{"compound": "amorphous In-Ga-Zn oxide (In:Ga:Zn = 2:3:1)", "system": "O atom (bonded to 1 In, 1 Ga and 1 Zn; to 1 In, 1 Ga and 2 Zn without the defect; 2.85 Å from the defect) at an O vacancy holding one H (charge +1; as H on metal; the missing O was bonded to 2 In and 2 Ga; nearest metals Ga at 1.9 Å, In at 2.3 Å, Ga at 2.5 Å, In at 2.8 Å and Ga at 3.6 Å)", "method": "r2SCAN", "remark": "not checked against measurements; a learned potential made the glass; without the cell's charged background, about 0.2 eV higher per unit of positive charge; with the core hole its sign may differ", "O 1s BE shift (initial state only) vs. mean O BE of the defect-free film [eV]": -0.43, "O 1s BE shift (initial state only, same atom, defective minus pristine) [eV]": -0.29}
{"compound": "amorphous indium gallium oxide with an atomic In:Ga ratio of 1:1", "system": "O atom (of a hydroxyl; neighbours Ga at 1.91 Å (which has 5 O), Ga at 1.99 Å (5 O); H at 0.989 Å; 0.99 Å from the defect) at interstitial H (charge -1; as a hydroxyl; nearest metals In at 2.4 Å, Ga at 2.4 Å, Ga at 2.5 Å, Ga at 2.8 Å and Ga at 3.1 Å)", "method": "r2SCAN", "remark": "not checked against measurements; a learned potential made the glass; it may ionize in a larger cell; metals trap two of the electrons, and in HSE06 such forms are almost never as stable as charge +1; without the cell's charged background, about 0.2 eV higher per unit of positive charge; with the core hole its sign may differ", "O 1s BE shift (initial state only) vs. mean O BE of the defect-free film [eV]": 0.80, "O 1s BE shift (initial state only, same atom, defective minus pristine) [eV]": 0.65}
{"compound": "amorphous gallium zinc oxide with an atomic Ga:Zn ratio of 5:1", "system": "O atom (bonded to 3 Ga; 2.84 Å from the defect) at an O vacancy (charge +2; the missing O was bonded to 3 Ga and 1 Zn; nearest metals Zn at 2.3 Å, Ga at 2.4 Å, Ga at 2.5 Å, Ga at 2.6 Å and Ga at 3.2 Å)", "method": "r2SCAN", "remark": "not checked against measurements; a learned potential made the glass; includes a lasting rearrangement of the glass; without the cell's charged background, about 0.2 eV higher per unit of positive charge; with the core hole its sign may differ", "O 1s BE shift (initial state only) vs. mean O BE of the defect-free film [eV]": 0.03, "O 1s BE shift (initial state only, same atom, defective minus pristine) [eV]": -0.02}
{"compound": "amorphous In-Ga-Zn oxide (In:Ga:Zn = 1:4:1)", "system": "O atom (bonded to 3 Ga; 3.02 Å from the defect) at interstitial H (charge +1; as a hydroxyl; nearest metals Ga at 2.4 Å, Ga at 2.4 Å, Ga at 2.8 Å, Zn at 2.9 Å and Ga at 3.0 Å)", "method": "r2SCAN", "remark": "not checked against measurements; a learned potential made the glass; without the cell's charged background, about 0.2 eV higher per unit of positive charge; with the core hole its sign may differ", "O 1s BE shift (initial state only) vs. mean O BE of the defect-free film [eV]": -0.03, "O 1s BE shift (initial state only, same atom, defective minus pristine) [eV]": -0.10}
{"compound": "amorphous indium zinc oxide with an atomic In:Zn ratio of 1:5", "system": "O atom (bonded to 1 In and 3 Zn; 2.56 Å from the defect) at interstitial H (charge -1; as H on metal; nearest metals Zn at 1.7 Å, Zn at 1.7 Å, Zn at 2.6 Å, In at 2.6 Å and In at 3.3 Å)", "method": "r2SCAN", "remark": "not checked against measurements; a learned potential made the glass; usually not the lowest form at this charge; without the cell's charged background, about 0.2 eV higher per unit of positive charge; with the core hole its sign may differ", "O 1s BE shift (initial state only) vs. mean O BE of the defect-free film [eV]": 0.12, "O 1s BE shift (initial state only, same atom, defective minus pristine) [eV]": -0.28}
{"compound": "amorphous InGaZnO4", "system": "O atom (bonded to 1 In, 2 Ga and 1 Zn; 2.51 Å from the defect) at an O vacancy (charge +2; the missing O was bonded to 2 In and 2 Ga; nearest metals In at 2.2 Å, Ga at 2.3 Å, Ga at 2.4 Å, In at 2.7 Å and Ga at 3.3 Å)", "method": "r2SCAN", "remark": "not checked against measurements; a learned potential made the glass; without the cell's charged background, about 0.2 eV higher per unit of positive charge; with the core hole its sign may differ", "O 1s BE shift (initial state only) vs. mean O BE of the defect-free film [eV]": 0.86, "O 1s BE shift (initial state only, same atom, defective minus pristine) [eV]": 0.49}
{"compound": "amorphous indium gallium oxide with an atomic In:Ga ratio of 1:2", "system": "O atom (bonded to 2 In and 1 Ga; 2.79 Å from the defect) at an O vacancy holding two H (charge 0; as two H on metals; the missing O was bonded to 1 In and 2 Ga; nearest metals Ga at 2.0 Å, Ga at 2.2 Å, In at 2.3 Å, Ga at 2.8 Å and Ga at 3.5 Å)", "method": "r2SCAN", "remark": "not checked against measurements; a learned potential made the glass; with the core hole its sign may differ", "O 1s BE shift (initial state only) vs. mean O BE of the defect-free film [eV]": -0.47, "O 1s BE shift (initial state only, same atom, defective minus pristine) [eV]": 0.21}
{"compound": "amorphous indium zinc oxide with an atomic In:Zn ratio of 2:1", "system": "O atom (bonded to 3 In and 1 Zn; 3.59 Å from the defect) at an O vacancy holding two H (charge +2; as one H on metal and a hydroxyl; the missing O was bonded to 4 In; nearest metals In at 2.1 Å, In at 2.3 Å, In at 2.3 Å, In at 2.7 Å and Zn at 3.7 Å)", "method": "r2SCAN", "remark": "not checked against measurements; a learned potential made the glass; without the cell's charged background, about 0.2 eV higher per unit of positive charge; with the core hole its sign may differ", "O 1s BE shift (initial state only) vs. mean O BE of the defect-free film [eV]": 0.22, "O 1s BE shift (initial state only, same atom, defective minus pristine) [eV]": 0.01}
{"compound": "amorphous indium zinc oxide with an atomic In:Zn ratio of 1:2", "system": "O atom (neighbours Zn at 2.00 Å (which has 4 O), In at 2.13 Å (5 O), In at 2.19 Å (6 O), In at 2.20 Å (5 O)), defect-free, quenched sample 4", "method": "r2SCAN", "remark": "not checked against measurements; a learned potential made the glass", "O 1s BE shift (initial state only) vs. mean O BE of the defect-free film [eV]": 0.24}
{"compound": "amorphous indium gallium oxide with an atomic In:Ga ratio of 3:1", "system": "O atom (bonded to 1 In and 2 Ga; 3.29 Å from the defect) at an O vacancy holding one H (charge +1; as H on metal; the missing O was bonded to 3 In and 1 Ga; nearest metals In at 2.0 Å, In at 2.4 Å, Ga at 2.5 Å, In at 2.6 Å and In at 2.8 Å)", "method": "r2SCAN", "remark": "not checked against measurements; a learned potential made the glass; includes a lasting rearrangement of the glass; without the cell's charged background, about 0.2 eV higher per unit of positive charge; with the core hole its sign may differ", "O 1s BE shift (initial state only) vs. mean O BE of the defect-free film [eV]": -0.07, "O 1s BE shift (initial state only, same atom, defective minus pristine) [eV]": 0.08}
{"compound": "amorphous In-Ga-Zn oxide (In:Ga:Zn = 2:1:3)", "system": "O atom (bonded to 2 In and 2 Zn; 3.63 Å from the defect) at an O vacancy (charge 0; the missing O was bonded to 3 In and 1 Zn; nearest metals In at 1.7 Å, Zn at 1.9 Å, In at 2.5 Å, In at 2.6 Å and In at 3.2 Å)", "method": "r2SCAN", "remark": "not checked against measurements; a learned potential made the glass; includes a lasting rearrangement of the glass; with the core hole its sign may differ", "O 1s BE shift (initial state only) vs. mean O BE of the defect-free film [eV]": 0.00, "O 1s BE shift (initial state only, same atom, defective minus pristine) [eV]": -0.16}
{"compound": "amorphous indium zinc oxide with an atomic In:Zn ratio of 1:3", "system": "O atom (bonded to 4 Zn; 2.14 Å from the defect) at interstitial H (charge -1; as H on metal; nearest metals Zn at 1.5 Å, Zn at 1.8 Å, Zn at 2.1 Å, Zn at 2.7 Å and Zn at 3.1 Å)", "method": "r2SCAN", "remark": "not checked against measurements; a learned potential made the glass; usually not the lowest form at this charge; without the cell's charged background, about 0.2 eV higher per unit of positive charge; with the core hole its sign may differ", "O 1s BE shift (initial state only) vs. mean O BE of the defect-free film [eV]": 0.18, "O 1s BE shift (initial state only, same atom, defective minus pristine) [eV]": -0.42}
{"compound": "non-crystalline In–Ga–Zn oxide with [In]:[Ga]:[Zn] = 4:1:1", "system": "O atom (bonded to 2 In and 1 Ga; 3.85 Å from the defect) at an O vacancy (charge +2; the missing O was bonded to 4 In; nearest metals In at 2.0 Å, In at 2.6 Å, In at 2.6 Å, In at 2.7 Å and In at 3.6 Å)", "method": "r2SCAN", "remark": "not checked against measurements; a learned potential made the glass; includes a lasting rearrangement of the glass; without the cell's charged background, about 0.2 eV higher per unit of positive charge; with the core hole its sign may differ", "O 1s BE shift (initial state only) vs. mean O BE of the defect-free film [eV]": 0.41, "O 1s BE shift (initial state only, same atom, defective minus pristine) [eV]": 0.13}
{"compound": "non-crystalline In–Ga–Zn oxide with [In]:[Ga]:[Zn] = 3:1:1", "system": "O atom (bonded to 4 In; 3.76 Å from the defect) at interstitial H (charge +1; as a hydroxyl; nearest metals Ga at 2.4 Å, In at 2.6 Å, Ga at 2.6 Å, In at 2.9 Å and In at 2.9 Å)", "method": "r2SCAN", "remark": "not checked against measurements; a learned potential made the glass; without the cell's charged background, about 0.2 eV higher per unit of positive charge; with the core hole its sign may differ", "O 1s BE shift (initial state only) vs. mean O BE of the defect-free film [eV]": 0.19, "O 1s BE shift (initial state only, same atom, defective minus pristine) [eV]": 0.07}
{"compound": "amorphous Ga-Zn oxide (Ga:Zn = 1:5)", "system": "O atom (bonded to 1 Ga and 2 Zn; 2.69 Å from the defect) at an O vacancy (charge 0; the missing O was bonded to 2 Ga and 1 Zn; nearest metals Ga at 1.3 Å, Ga at 1.5 Å, Zn at 2.6 Å, Zn at 3.1 Å and Zn at 3.1 Å)", "method": "r2SCAN", "remark": "not checked against measurements; a learned potential made the glass; with the core hole its sign may differ", "O 1s BE shift (initial state only) vs. mean O BE of the defect-free film [eV]": 0.16, "O 1s BE shift (initial state only, same atom, defective minus pristine) [eV]": 0.29}
{"compound": "amorphous Ga-Zn oxide (Ga:Zn = 1:2)", "system": "O atom (bonded to 1 Ga and 2 Zn; 2.73 Å from the defect) at an O vacancy holding one H (charge -1; as H on metal; the missing O was bonded to 1 Ga and 3 Zn; nearest metals Zn at 1.8 Å, Zn at 1.9 Å, Ga at 2.3 Å, Zn at 2.4 Å and Zn at 3.3 Å)", "method": "r2SCAN", "remark": "not checked against measurements; a learned potential made the glass; metals trap two of the electrons, and in HSE06 such forms are almost never as stable as charge +1; includes a lasting rearrangement of the glass; without the cell's charged background, about 0.2 eV higher per unit of positive charge; with the core hole its sign may differ", "O 1s BE shift (initial state only) vs. mean O BE of the defect-free film [eV]": -0.03, "O 1s BE shift (initial state only, same atom, defective minus pristine) [eV]": 0.08}
{"compound": "amorphous indium zinc oxide with an atomic In:Zn ratio of 1:1", "system": "O atom (bonded to 2 In and 2 Zn; 3.44 Å from the defect) at an O vacancy with one H 4.1 Å away (charge -1; as H on metal; the missing O was bonded to 2 In and 2 Zn; the metals nearest to the vacant site are Zn at 1.6 Å, In at 1.8 Å, In at 2.5 Å, In at 3.1 Å and Zn at 3.3 Å)", "method": "r2SCAN", "remark": "not checked against measurements; a learned potential made the glass; metals trap two of the electrons, and in HSE06 such forms are almost never as stable as charge +1; without the cell's charged background, about 0.2 eV higher per unit of positive charge; with the core hole its sign may differ", "O 1s BE shift (initial state only) vs. mean O BE of the defect-free film [eV]": -0.16, "O 1s BE shift (initial state only, same atom, defective minus pristine) [eV]": 0.13}
{"compound": "amorphous In-Ga oxide (In:Ga = 2:1)", "system": "O atom (bonded to 3 In and 1 Ga; 3.25 Å from the defect) at an O vacancy (charge +2; the missing O was bonded to 3 In; nearest metals In at 1.8 Å, In at 2.1 Å, In at 2.5 Å, In at 3.3 Å and Ga at 3.3 Å)", "method": "r2SCAN", "remark": "not checked against measurements; a learned potential made the glass; includes a lasting rearrangement of the glass; without the cell's charged background, about 0.2 eV higher per unit of positive charge; with the core hole its sign may differ", "O 1s BE shift (initial state only) vs. mean O BE of the defect-free film [eV]": 0.20, "O 1s BE shift (initial state only, same atom, defective minus pristine) [eV]": -0.32}
{"compound": "non-crystalline In–Ga–Zn oxide with [In]:[Ga]:[Zn] = 3:2:1", "system": "O atom (bonded to 1 In, 1 Ga and 2 Zn; 3.49 Å from the defect) at an O vacancy (charge +2; the missing O was bonded to 1 In, 2 Ga and 1 Zn; nearest metals Zn at 2.4 Å, Ga at 2.5 Å, In at 2.8 Å, Ga at 2.9 Å and Ga at 3.5 Å)", "method": "r2SCAN", "remark": "not checked against measurements; a learned potential made the glass; without the cell's charged background, about 0.2 eV higher per unit of positive charge; with the core hole its sign may differ", "O 1s BE shift (initial state only) vs. mean O BE of the defect-free film [eV]": 0.59, "O 1s BE shift (initial state only, same atom, defective minus pristine) [eV]": 0.04}
{"compound": "non-crystalline In–Ga–Zn oxide with [In]:[Ga]:[Zn] = 10:1:1", "system": "O atom (bonded to 3 In; to 4 In without the defect; 3.11 Å from the defect) at interstitial H (charge +1; as a hydroxyl; nearest metals In at 2.7 Å, In at 2.7 Å, In at 2.9 Å, Zn at 3.1 Å and In at 3.1 Å)", "method": "r2SCAN", "remark": "not checked against measurements; a learned potential made the glass; without the cell's charged background, about 0.2 eV higher per unit of positive charge; with the core hole its sign may differ", "O 1s BE shift (initial state only) vs. mean O BE of the defect-free film [eV]": -0.15, "O 1s BE shift (initial state only, same atom, defective minus pristine) [eV]": -0.22}
{"compound": "amorphous In-Zn oxide (In:Zn = 5:1)", "system": "O atom (bonded to 3 In and 1 Zn; 3.30 Å from the defect) at an O vacancy (charge 0; the missing O was bonded to 3 In; nearest metals In at 2.3 Å, In at 2.3 Å, In at 2.4 Å, In at 2.8 Å and In at 3.2 Å)", "method": "r2SCAN", "remark": "not checked against measurements; a learned potential made the glass; with the core hole its sign may differ", "O 1s BE shift (initial state only) vs. mean O BE of the defect-free film [eV]": 0.86, "O 1s BE shift (initial state only, same atom, defective minus pristine) [eV]": -0.01}
{"compound": "non-crystalline In–Ga–Zn oxide with [In]:[Ga]:[Zn] = 1:3:6", "system": "O atom (bonded to 2 Ga and 2 Zn; 2.96 Å from the defect) at interstitial H (charge +1; as a hydroxyl; nearest metals Zn at 2.3 Å, Zn at 2.4 Å, Zn at 2.5 Å, Zn at 2.6 Å and In at 2.8 Å)", "method": "r2SCAN", "remark": "not checked against measurements; a learned potential made the glass; includes a lasting rearrangement of the glass; without the cell's charged background, about 0.2 eV higher per unit of positive charge; with the core hole its sign may differ", "O 1s BE shift (initial state only) vs. mean O BE of the defect-free film [eV]": 0.73, "O 1s BE shift (initial state only, same atom, defective minus pristine) [eV]": -0.10}
{"compound": "amorphous In-Ga-Zn oxide (In:Ga:Zn = 3:1:2)", "system": "O atom (bonded to 3 In; to 4 In without the defect; 3.61 Å from the defect) at an O vacancy with one H 2.0 Å away (charge -1; as H on metal; the missing O was bonded to 3 In; the metals nearest to the vacant site are In at 1.7 Å, In at 1.7 Å, In at 2.2 Å, Ga at 3.6 Å and Ga at 3.6 Å)", "method": "r2SCAN", "remark": "not checked against measurements; a learned potential made the glass; metals trap two of the electrons, and in HSE06 such forms are almost never as stable as charge +1; without the cell's charged background, about 0.2 eV higher per unit of positive charge; with the core hole its sign may differ", "O 1s BE shift (initial state only) vs. mean O BE of the defect-free film [eV]": -0.20, "O 1s BE shift (initial state only, same atom, defective minus pristine) [eV]": -0.23}
{"compound": "amorphous Ga-Zn oxide (Ga:Zn = 2:1)", "system": "O atom (bonded to 2 Ga and 1 Zn; 3.16 Å from the defect) at an O vacancy (charge 0; the missing O was bonded to 2 Ga and 1 Zn; nearest metals Zn at 1.6 Å, Ga at 1.7 Å, Ga at 2.4 Å, Ga at 3.1 Å and Ga at 3.2 Å)", "method": "r2SCAN", "remark": "not checked against measurements; a learned potential made the glass; with the core hole its sign may differ", "O 1s BE shift (initial state only) vs. mean O BE of the defect-free film [eV]": 0.01, "O 1s BE shift (initial state only, same atom, defective minus pristine) [eV]": -0.10}
{"compound": "non-crystalline In–Ga–Zn oxide with [In]:[Ga]:[Zn] = 2:1:2", "system": "O atom (bonded to 3 In and 1 Zn; 3.55 Å from the defect) at an O vacancy (charge 0; the missing O was bonded to 3 In and 1 Zn; nearest metals In at 1.7 Å, Zn at 1.8 Å, In at 2.1 Å, In at 2.6 Å and Zn at 3.5 Å)", "method": "r2SCAN", "remark": "not checked against measurements; a learned potential made the glass; with the core hole its sign may differ", "O 1s BE shift (initial state only) vs. mean O BE of the defect-free film [eV]": -0.07, "O 1s BE shift (initial state only, same atom, defective minus pristine) [eV]": -0.16}
{"compound": "amorphous In-Ga-Zn oxide (In:Ga:Zn = 1:3:2)", "system": "O atom (bonded to 1 In, 1 Ga and 1 Zn; 3.42 Å from the defect) at an O vacancy with one H 3.8 Å away (charge -1; as H on metal; the missing O was bonded to 3 Ga; the metals nearest to the vacant site are Ga at 1.4 Å, In at 2.1 Å, Zn at 2.4 Å, Ga at 3.3 Å and Ga at 3.4 Å)", "method": "r2SCAN", "remark": "not checked against measurements; a learned potential made the glass; metals trap two of the electrons, and in HSE06 such forms are almost never as stable as charge +1; without the cell's charged background, about 0.2 eV higher per unit of positive charge; with the core hole its sign may differ", "O 1s BE shift (initial state only) vs. mean O BE of the defect-free film [eV]": -0.51, "O 1s BE shift (initial state only, same atom, defective minus pristine) [eV]": -0.59}
{"compound": "non-crystalline In–Ga–Zn oxide with [In]:[Ga]:[Zn] = 1:1:2", "system": "O atom (bonded to 2 In, 1 Ga and 1 Zn; 3.38 Å from the defect) at an O vacancy (charge +2; the missing O was bonded to 2 In and 2 Zn; nearest metals Zn at 1.8 Å, In at 2.3 Å, In at 2.3 Å, Zn at 2.8 Å and Ga at 3.3 Å)", "method": "r2SCAN", "remark": "not checked against measurements; a learned potential made the glass; without the cell's charged background, about 0.2 eV higher per unit of positive charge; with the core hole its sign may differ", "O 1s BE shift (initial state only) vs. mean O BE of the defect-free film [eV]": 0.91, "O 1s BE shift (initial state only, same atom, defective minus pristine) [eV]": 0.07}
{"compound": "amorphous gallium zinc oxide with an atomic Ga:Zn ratio of 1:1", "system": "O atom (bonded to 2 Ga and 1 Zn; to 2 Ga and 2 Zn without the defect; 3.60 Å from the defect) at interstitial H (charge +1; as a hydroxyl; nearest metals Zn at 2.4 Å, Zn at 2.4 Å, Zn at 2.6 Å, Ga at 2.7 Å and Zn at 2.7 Å)", "method": "r2SCAN", "remark": "not checked against measurements; a learned potential made the glass; includes a lasting rearrangement of the glass; without the cell's charged background, about 0.2 eV higher per unit of positive charge; with the core hole its sign may differ", "O 1s BE shift (initial state only) vs. mean O BE of the defect-free film [eV]": -0.22, "O 1s BE shift (initial state only, same atom, defective minus pristine) [eV]": -0.24}
{"compound": "amorphous Ga2O3", "system": "O atom (bonded to 3 Ga; 3.33 Å from the defect) (the lower in shift of 2 such) at an O vacancy holding one H (charge +1; as H on metal; the missing O was bonded to 3 Ga; nearest metals Ga at 1.8 Å, Ga at 2.1 Å, Ga at 2.4 Å, Ga at 3.2 Å and Ga at 3.5 Å)", "method": "r2SCAN", "remark": "not checked against measurements; a learned potential made the glass; without the cell's charged background, about 0.2 eV higher per unit of positive charge; with the core hole its sign may differ", "O 1s BE shift (initial state only) vs. mean O BE of the defect-free film [eV]": -0.07, "O 1s BE shift (initial state only, same atom, defective minus pristine) [eV]": 0.05}
{"compound": "amorphous In2O3", "system": "O atom (bonded to 4 In; 3.52 Å from the defect) at an O vacancy holding one H (charge +1; as H on metal; the missing O was bonded to 4 In; nearest metals In at 2.0 Å, In at 2.4 Å, In at 2.5 Å, In at 2.6 Å and In at 3.4 Å)", "method": "r2SCAN", "remark": "not checked against measurements; a learned potential made the glass; without the cell's charged background, about 0.2 eV higher per unit of positive charge; with the core hole its sign may differ", "O 1s BE shift (initial state only) vs. mean O BE of the defect-free film [eV]": 0.07, "O 1s BE shift (initial state only, same atom, defective minus pristine) [eV]": -0.11}